First-principles data

| Compound | Symmetry | System | Functional | Remark | Result |
|---|---|---|---|---|---|
| RhIr3 | C2/m, monoclinic | neutral vacancy on the iridium sublattice (V_Ir) (site 3 of 3), in the iridium-rich limit, using a cell of 32 atoms | OFR2 | doubtful: it includes the strain energy of another functional's geometry | formation energy 1.97 eV |
| AuMgKSe2 | P2/c, monoclinic | - | DFT-HSE06 | - | calculated max. energy gap near E_F 2.975 eV; calculated HOMO-LUMO gap 2.975 eV |
| IrLaO4 | P2_1/c, monoclinic | - | vdW-DF-cx | - | electronic density of states near the Fermi level (within about 0.4 eV) 0.656 states/eV per atom |
| Zr2Au2In | P42/mnm | - | MACE-MPA-0 (machine-learned potential) | - | atomic volume 20.9 Å^3/atom |
| ZnCd2SeTe2 | Cmc2_1, orthorhombic | (010) facet, 7.6 Å slab | DFT-r2SCAN | - | ionization potential (IP) 5.66 eV |
| YSc4AlN6 | C2/m | - | DFT-HSE06 | doubtful | electron effective mass 0.29 m0 |
| Pb2SnSeTe2 | P3m1 | (11-20) surface, 4.4 Å film | DFT-r2SCAN | - | ionization potential (IP) 4.88 eV |
| La5Zn2Te | I4/mcm | neutral Zn-on-Te antisite, 32-atom cell | DFT-HSE06 | - | electronic density of states near the Fermi level (within about 0.4 eV) 0.798 states/eV per atom |
| α-Pd3Nb | - | hafnium at the palladium position (Hf_Pd) (site 1 of 2), sublattice concentration 1/27 | DFT-r2SCAN | - | lattice parameter along the a axis 3.922 Å; length of lattice vector c 8.037 Å; mean dopant–neighbour distance over the 12 closest atoms 2.831 Å; change in average atomic volume 1.254 % |
| Hf4GaC2Te | Amm2 | - | N12 | - | electronic density of states near the Fermi level (within about 0.4 eV) 0.281 states/eV per atom |
| Mo4V3 | R-3, rhombohedral | chromium at the molybdenum position (Cr_Mo) (next to 2 Mo and 6 V), sublattice concentration 1/16 | MS1 | - | electronic density of states near the Fermi level (within about 0.4 eV) 0.736 states/eV per atom |
| O3-TiNaS2 | R-3m, rhombohedral | neutral vacancy on the titanium sublattice (V_Ti), 28 atoms per supercell, pure elements as reference | DFT-r2SCAN | - | formation energy 2.94 eV |
| NiCo3Rh2 | P3m1, trigonal | - | SevenNet-0 (machine-learned potential) | - | E_form 0.06 eV/atom |
| GaIn5TeSe5 | Cm, monoclinic | ultrathin sheet, layer count 1 | DFT (LDA) | - | electron effective mass 0.16 m0 |
| Cd2OSe | Cmc2_1, orthorhombic | (110) facet, 3.6 Å slab | DFT-r2SCAN | - | ionization potential (IP) 6.00 eV |
| Pd6Fe16VMn | Fmmm, orthorhombic | - | DFT-r2SCAN | doubtful: it includes the strain energy of another functional's geometry | E_form 0.01 eV/atom |
| Ba4As2ClI | P2/m | S substituting for Cl, 1 in 4 | evGW0@r2SCAN | doubtful | calculated max. energy gap near E_F 0.997 eV; calculated HOMO-LUMO gap 0.997 eV |
| InSbTe2 | R3m, rhombohedral | (11-20) facet, 4.3 Å slab | WC | doubtful: it includes the strain energy of another functional's geometry | specific surface energy 0.30 J m-2 |
| Al2Cu4Ni | R3m, rhombohedral | (11-20) facet, 4.0 Å slab | DFT-HSE06 | doubtful: it includes the strain energy of another functional's geometry | specific surface energy 1.51 J m-2 |
| ScRu4Sn3 | I4/mmm | (100) surface, 6.7 Å film | PET-OMat-S (machine-learned potential) | - | specific surface energy 1.46 J m-2 |
| NiRu3Mo2 | P3m1, trigonal | (11-20) facet, 6.8 Å slab | DFT-PBEsol | - | electronic density of states near the Fermi level (within about 0.2 eV) 1.272 states/eV per atom |
| Y8FeGa2 | C2/m | - | DFT-PBEsol | - | E_form -0.21 eV/atom |
| AuTa8 | I4/mmm, tetragonal | (001) facet, 5.1 Å slab | DFT-PBEsol | - | specific surface energy 2.96 J m-2 |
| Ti8Fe6IrRh | I4/mmm | - | DFT-PBEsol | - | electronic density of states near the Fermi level (within about 0.4 eV) 0.764 states/eV per atom; spin polarization around the Fermi energy 17.79 %; VRH shear modulus G 79.50 GPa; Young's modulus (Voigt–Reuss–Hill average) 211.8 GPa; Γ-point frequency of the computational cell's topmost phonon branch 368.2 cm-1; largest atomic spin magnetic moment 0.372 Bohr magnetons |
| Tl3Ta5 | Cmmm, orthorhombic | - | DFT-PBEsol | - | atomic volume 19.0 Å^3/atom |
| Ga7Te10 | R32, rhombohedral | zirconium at the gallium position (Zr_Ga) (site 1 of 3), sublattice concentration 1/14 | DFT-HSE06 | - | total magnetic moment per cell 1 Bohr magnetons; largest atomic spin magnetic moment 0.636 Bohr magnetons |
| Sn2Ir2Mg | P-3m1, trigonal | (0001) facet, 10.8 Å slab | PET-OMat-S (machine-learned potential) | - | specific surface energy 0.77 J m-2 |
| Cu2HgGeS2Se2 | Fmm2 | (110) surface, 5.6 Å film | DFT (LDA) | - | CBM depth below vacuum 4.80 eV |
| SnCuAsS4 | Imma, orthorhombic | neutral copper on the tin site (Cu_Sn), 28-atom supercell | DFT (LDA) | doubtful | total magnetic moment per cell 0.274 Bohr magnetons; largest atomic spin magnetic moment 0.050 Bohr magnetons |
| Ir5Pt | P4/mmm | - | r2SCAN+SOC | - | calculated VBM–CBM gap 0.00 eV |
| CuNi5 | P4/mmm, tetragonal | (101) facet, 9.6 Å slab | DFT-r2SCAN | - | magnetic moment 0.59 μB per atom |
| Ca2TiRh4As3 | P-4m2 | Pb substituting for As (4-fold site), 1 in 9 | DFT-PBEsol | - | energy of substitution 1.77 eV |